{"compound": "gaseous FeH(CO)3⁺", "system": "triplet, cation of: tricarbonylhydridoiron", "method": "ωB97X-D3(BJ)", "widest angle at iron between Fe–C and Fe–H bonds [degrees]": 180}